DFT results

PBEsol gives In3P2As (space group #44) a lowest q = 0 optical phonon frequency ν_opt (minus sign if imaginary) of 56.06 cm⁻¹, a Tr(κL)/3 at 300 K of 36.17 W m⁻¹ K⁻¹ and an average κL at 300 K (isotopically pure) of 36.30 W m⁻¹ K⁻¹.